Simulation summary

With SCAN, we obtain for the (010) In3PAsSb surface in Cm (film 8.7 angstroms in thickness) an electron affinity (EA) of 3.91 eV.

With PBE0@PBE, we obtain for a two-dimensional crystal of Hf2ZrSe6 in P-31m (2 ML) an electron affinity (EA) of 4.44 eV.